Simulation summary

With r2SCAN, we obtain for a Si dangling bond (backed by two Si and one O) with added F near the interface of La-doped HfO2/SiO2 on Si(001) (in the silicon layer, 0.4 Å away from interface 4 with SiO₂, bottom (001) face) (remark: one site in one model; the site was built around H, so may be tight; a lower structure may be missing; not checked against measurements) an E_b (positive if bound) vs. F_i at a depth of 6.6 Å in Si, at E_F = E_v(Si) of 3.11 eV, a binding energy E_b vs. F_i located 6.6 Å into the Si (E_F at mid-gap of Si, positive = bound) of 3.49 eV and a BE vs. interstitial F at depth 6.6 Å in Si (E_F at Si CB edge, positive = bound) of 3.56 eV.